DFT results

Compound; Method; Remark; Result
P-421c Pd4Se(001) on Fm-3m NaI(100); r²SCAN+rVV10; -; "minimum atom–atom distance between film and substrate 2.66 Å; interfacial dipole 1.14 eV"
orthorhombic GeSe (001)/cubic GaP (110) heterostructure; r²SCAN+rVV10 with HSE06 band edges; -; "valence band offset of GeSe with respect to GaP 0.29 eV; conduction band offset of GeSe with respect to GaP -0.60 eV"
cubic YRh2 (100)/tetragonal Cu2ZnGeS4 (001) contact; r²SCAN+rVV10 with HSE06 band edges; this method failed a lab check: a barrier's change between two metals on one substrate; "Schottky barrier Φ_n 1.05 eV; Schottky barrier Φ_p 0.61 eV"
PdSi on ZnS(001); r2SCAN; -; interface energy per unit area 0.97 J/m^2
a-Al0.6Sr0.4O1.3/Ge heterojunction; r²SCAN with hybrid band edges; "a learned potential made the glass; this method failed its lab check"; "CBO (Al0.6Sr0.4O1.3 minus Ge) 2.557 eV; VBO (barrier for holes from Ge into Al0.6Sr0.4O1.3) 2.981 eV"
Ti (0001)–polar orthorhombic hafnia-structured ZrO2 (100) interface; r²SCAN+rVV10; -; film–substrate separation 1.14 Å
film of tetragonal PbTiO3 (210) on tetragonal Cu2ZnSiTe4 (001); r²SCAN+rVV10; -; "interface separation energy 0.82 J/m^2; minimum atom–atom distance between film and substrate 1.89 Å; interfacial dipole -0.15 eV"
film of tetragonal ZnP2 (001) on cubic ZnTe (110); r²SCAN+rVV10; -; "interface separation energy 0.28 J/m^2; minimum atom–atom distance between film and substrate 2.43 Å; interfacial dipole -0.12 eV"
cubic CdSe (100)/hexagonal GdInO3 (10-10) heterostructure; r²SCAN+rVV10 with HSE06 band edges; 4f levels left out; "valence band offset of CdSe with respect to GdInO3 1.40 eV; conduction band offset of CdSe with respect to GdInO3 -0.75 eV"
film of hexagonal Pm (0001) on SiC (110) (F-43m); r²SCAN+rVV10; -; "minimum atom–atom distance between film and substrate 2.32 Å; interfacial dipole -1.95 eV"
Ni2Si on Si(110), with segregated Er; r2SCAN; -; interface energy per unit area 0.64 J/m^2
film of trigonal La2O3 (0001) on cubic NaBr (110); r²SCAN+rVV10; -; "interface separation energy 0.50 J/m^2; minimum atom–atom distance between film and substrate 2.26 Å; interfacial dipole 0.23 eV"
CoP on ZnO(000-1); r2SCAN; -; interface energy per unit area 1.12 J/m^2
amorphous Hf0.9Sc0.1O1.95 on InSb; r²SCAN with hybrid band edges; "a learned potential made the glass; this method failed its lab check"; "CBO (Hf0.9Sc0.1O1.95 minus InSb) 3.158 eV; VBO (barrier for holes from InSb into Hf0.9Sc0.1O1.95) 2.886 eV"
Ru (0001)–NbB (010) interface; r²SCAN+rVV10; -; "work of interfacial separation per unit area 5.13 J/m^2; metal–substrate work of adhesion W_a (not exceeding 2σ_metal) 5.13 J/m^2; contact angle 54 °; film–substrate separation 2.17 Å"
NbZn3 on 4H-SiC(0001); r2SCAN; -; interface energy per unit area 1.72 J/m^2